Simulation summary

| formula | space group | system | theory | remark | result |
|---|---|---|---|---|---|
| orthorhombic TaWAs2 | Pmm2 | -2.4% biaxial strain in the (100) plane | r²SCAN | without LO-TO splitting | maximum zone-center phonon frequency (no LO-TO splitting) 288 1/cm |
| monoclinic ZrTi6PtSi8 | Pm | - | PET-OMat-S (machine-learned potential) | without LO-TO splitting | maximum zone-center phonon frequency (no LO-TO splitting) 437 1/cm |
| tetragonal BaSnO2 | P4mm | -1.5% biaxial strain in the (001) plane | PBE+D3 | - | volume per atom 19 A^3/atom |
| rhombohedral Ge3N2 | R-3m | - | GGA-PBE | - | average DOS within approximately ±0.2 eV of the Fermi level 0.299 states/eV per atom |
| Zr6NiTe2 | P-62m | +1.2% biaxial strain in the (0001) plane | SevenNet-0 (machine-learned potential) | - | E(ε) − E(0) 2.689 meV/atom; ⟨σ∥⟩ (tension positive) 1.661 GPa |
| rhombohedral Cd2GeSiO6 | R3 | - | GGA-PBEsol | - | electron effective mass m* 0.24 m_0 |
| orthorhombic Sn2SiGeO8 | Immm | +2% biaxial strain in the (001) plane | r²SCAN | - | direction-averaged hole mass mh (harmonic mean) 1.444 m_0 |
| AuCuSn8 | C222 | +1% uniaxial strain along [100] | GGA-PBEsol | - | E(ε) − E(0) 0.445 meV/atom; σ_uniaxial (tensile > 0) 0.624 GPa |
| tetragonal Th2GaH4 | I4/mcm | - | GGA-PBEsol | - | bulk modulus B 108 GPa |
| cubic CaTaO3 | Pm-3m | on the lattice of SrTaO3 | DFT-LDA | - | average DOS within approximately ±0.2 eV of the Fermi level 0.230 states/eV per atom |
| rhombohedral IrCoSi4 | R-3m | - | RPBE | - | average DOS within approximately ±0.2 eV of the Fermi level 0.344 states/eV per atom |
| tetragonal HfTiO4 (hafnium titanate) | I-4m2 | -3% biaxial strain in the (100) plane | GGA-PBE | - | volume per atom 13 A^3/atom |
| orthorhombic Ca2CdGe | Fmmm | - | GGA-PBE | - | average DOS within approximately ±0.4 eV of the Fermi level 0.396 states/eV per atom |
| tetragonal LaAgCoGe2 | I-4m2 | - | PET-OMat-S (machine-learned potential) | - | G_VRH 46.52 GPa; Hill Young's modulus EH 119.1 GPa; elastic constant C11 143.6 GPa; elastic constant C12 56.14 GPa; elastic constant C13 68.76 GPa; elastic constant C33 135.7 GPa |
| tetragonal Cr6RuPdN2 | P4/mmm | - | GGA-PBEsol | - | average DOS within approximately ±0.2 eV of the Fermi level 1.091 states/eV per atom; spin polarization ratio near the Fermi energy 15.82 %; maximum spin magnetic moment on a single atom 1.859 μ_B |
| tetragonal CsRbSnI6 | P4/nmm | - | MACE-MPA-0 (machine-learned potential) | - | formation enthalpy -1.1 eV atom⁻¹ |
| rhombohedral Au5Bi | R32 | +0.8% uniaxial strain along [1-100] | PET-MAD-S 1.6 (machine-learned potential) | doubtful: it relaxed to a cell whose proportions differ from the given one's by over 8% | E(ε) − E(0) 0.124 meV/atom; σ_uniaxial (tensile > 0) 0.224 GPa |
| orthorhombic Pt3NiSi8 | Cmmm | at 5 GPa | GGA-PBEsol | - | a-axis lattice constant 7.968 Å; unit-cell parameter b 11.20 Å; c-axis length 3.984 Å; mass per unit volume 8.111 g/cm³; ⟨dNN⟩ 2.382 Å; average Pt-site bond length (8 nearest neighbors) 2.463 Å |
| hexagonal NbMoPt6 | P-6m2 | +2% uniaxial strain along [0001], other dimensions held | optB88-vdW | - | average DOS within approximately ±0.2 eV of the Fermi level 0.579 states/eV per atom; E(ε) − E(0) 7.437 meV/atom; σ_uniaxial (tensile > 0) 7.466 GPa |
| rhombohedral CrSnF6 | R-3 | - | GGA-PBEsol | doubtful | maximum spin magnetic moment on a single atom 2.921 μ_B |
| hexagonal WP (tungsten phosphide) | P-6m2 | - | PW91 | - | average DOS within approximately ±0.2 eV of the Fermi level 0.404 states/eV per atom; mean Fermi speed 6.503 10⁵ m/s |
| monoclinic Na2AgBi3S6 | C2/m | - | r²SCAN | - | electron effective mass m* 0.26 m_0 |
| Cr3CoS4Br4 | - | two-dimensional (2D) nanosheet, +1.2% uniaxial strain along a shortest lattice vector | HSE | - | magnetic moment per atom 0.8 μB/atom |
| cubic RhPtCuAl | F-43m | at 3 GPa | GGA-PBE | - | average DOS within approximately ±0.2 eV of the Fermi level 0.738 states/eV per atom; mean Fermi speed 3.778 10⁵ m/s |